GaMg23Y6 (space group Fm-3m, no. 225) was studied in r2SCAN, where its electronic density of states at the Fermi level N(EF) equals 0.48 per eV per atom. C10H10AuN2O2S8 (space group P2_1/c, no. 14) was studied in r²SCAN+rVV10, where its electronic density of states at the Fermi level N(EF) equals 0.13 per eV per atom. Within r2SCAN, La3N6Nb2 (space group I4/mmm, no. 139) is found to have an electronic density of states at the Fermi level N(EF) of 0.17 per eV per atom. Within r2SCAN, InRh2Ta (space group Pmmm, no. 47) is found to have an electronic density of states at the Fermi level N(EF) of 0.61 per eV per atom. Si2Te3 (space group P-31m, no. 162) was studied in r²SCAN+rVV10, where its electronic density of states at the Fermi level N(EF) equals 0.41 per eV per atom. BiPSc4Se2 (space group P2/m, no. 10) was studied in r2SCAN, where its electronic density of states at the Fermi level N(EF) equals 0.47 per eV per atom. Within r²SCAN+rVV10, BrReTh (space group P-3m1, no. 164) is found to have an electronic density of states at the Fermi level N(EF) of 0.51 per eV per atom. Within r2SCAN, C2Hf3Sn2Zr (space group P3m1, no. 156) is found to have an electronic density of states at the Fermi level N(EF) of 0.37 per eV per atom. L12 AgPt3 (space group Pm-3m, no. 221) was studied in r2SCAN, where its electronic density of states at the Fermi level N(EF) equals 0.81 per eV per atom. C3Hf2Ta2 (space group C2/m, no. 12) was studied in r2SCAN, where its electronic density of states at the Fermi level N(EF) equals 0.27 per eV per atom. Ag5CuF6 (space group P-1, no. 2) was studied in r2SCAN, where its electronic density of states at the Fermi level N(EF) equals 0.20 per eV per atom. Within r2SCAN, C2NV8 (space group C2/m, no. 12) is found to have an electronic density of states at the Fermi level N(EF) of 0.58 per eV per atom. Ca2Ni6SiP (space group R-3m) was studied in r2SCAN, where its electronic density of states at the Fermi level N(EF) equals 0.46 per eV per atom. Within r2SCAN, C3Ga3V4W2 (space group C2/c, no. 15) is found to have an electronic density of states at the Fermi level N(EF) of 0.48 per eV per atom. Fe3Ni3Pt2 (space group Pmmm) was studied in r2SCAN, where its electronic density of states at the Fermi level N(EF) equals 0.54 per eV per atom. Within r2SCAN, AgCaLa (space group P-62m, no. 189) is found to have an electronic density of states at the Fermi level N(EF) of 1.02 per eV per atom. ScRuCu4 (space group F-43m) was studied in r2SCAN, where its electronic density of states at the Fermi level N(EF) equals 0.62 per eV per atom. Within r²SCAN+rVV10, Bi3S6Si (space group Cmc2_1, no. 36) is found to have an electronic density of states at the Fermi level N(EF) of 0.47 per eV per atom. YSc2Cu2Ga2 (space group R-3m) was studied in r2SCAN, where its electronic density of states at the Fermi level N(EF) equals 0.30 per eV per atom. Ni2Si4Ti3 (space group C2/m, no. 12) was studied in r2SCAN, where its electronic density of states at the Fermi level N(EF) equals 0.44 per eV per atom. MoNi3 (space group Pmmn, no. 59) was studied in r2SCAN, where its electronic density of states at the Fermi level N(EF) equals 0.75 per eV per atom. GeLa2PPd2 (space group P-6m2, no. 187) was studied in r2SCAN, where its electronic density of states at the Fermi level N(EF) equals 0.48 per eV per atom. B6CaFe12 (space group R-3m, no. 166) was studied in r2SCAN, where its electronic density of states at the Fermi level N(EF) equals 0.51 per eV per atom. Within r2SCAN, Mn2SnTi (space group Fm-3m, no. 225) is found to have an electronic density of states at the Fermi level N(EF) of 0.64 per eV per atom.